Simulation summary

Formula, Symmetry, Method, Electron effective mass m* [m0]
Tl2CaFeF6, "I4/mmm, no. 139", r²SCAN+U, 0.47